Compound, Symmetry, Method, Result, experiment
CsLuO2, "P21/m, no. 11", r2SCAN+rVV10, ρ 7.49 g/cc; energy relative to competing phases 30 meV per atom; cohesive energy of the solid 5.69 eV atom⁻¹, CsLuO2 (phase not stated): density = 7.8 g/cm³
Heusler YPd2Pb, "Fm-3m, no. 225", r2SCAN+rVV10, total magnetic moment per atom 0.00 μ_B/atom, -
TbAuGe, "P63mc, no. 186", r2SCAN meta-GGA, formation enthalpy -0.94 eV atom⁻¹, -
"AlN: AlN with 1 B, 1 Sc and 1 H added, and 2 Al removed, in charge state −1, structure 7a395b", -, r2SCAN meta-GGA, energy relative to the starting structure -1.95 eV, -